First-principles data

rev-vdW-DF2 gives Ni(acac)2 adsorbed on Ni/Si-terminated NiSi(010) (axes b < a < c) (acac: acetylacetonate) a minimum adsorbate–surface Ni–Si distance of 2.28 Å, a shortest nickel-nickel bond from adsorbate to surface of 2.57 Å, a minimum adsorbate–surface O–Si distance of 1.69 Å, a minimum adsorbate–surface O–Ni distance of 2.00 Å, a minimum adsorbate–surface C–Si distance of 2.01 Å and a minimum adsorbate–surface C–Ni distance of 2.21 Å.